First-principles data

DD-RSH-CAM run on luzonite AlGa3As4 [#215], Mn substituting for Al (Mn_Al), alloy with an ordered atomic arrangement finished: distance between Mn and its nearest neighbor As in the 0 charge state = 2.53 angstrom, Δr(Mn) from the lattice site, q = 0 = 0.01 angstrom, distance between Mn and its nearest neighbor As in the -1 charge state = 2.54 angstrom, Δr(Mn) from the lattice site, q = -1 = 0.00 angstrom